Computed values

At the DFT-r2SCAN level, B10 Ba2 H2 Na2 O19 (C2, #5) shows an elastic constant (C11) of 180 GPa, an elastic constant (C12) of 44.2 GPa, an elastic constant (C13) of 53.4 GPa, an elastic constant (C22) of 186 GPa, an elastic constant (C23) of 41.0 GPa and an elastic constant (C33) of 146 GPa.

At the r2SCAN+rVV10 level, Fr2 O3 Po1 (P-3, #147) shows a formation energy of -1.4 eV per atom.

According to DFT-r2SCAN, Nb3Mo2Pd (P4/mmm) has a permittivity at 633 nm (ε1) of -7.4 and a permittivity at 633 nm (ε2) of 38.

According to r2SCAN+rVV10, C13H20Br2O5 (P1, #1) has a formation energy of -0.3 eV per atom.